DFT results

Q: What does MACE-MPA-0 (machine-learned potential) give for InBa5 (P4/mmm, no. 123) (+1.2% (100) biaxial strain)?
A: The strain energy is 1.142 meV atom⁻¹ and the average in-plane stress (tensile positive) is 0.276 GPa.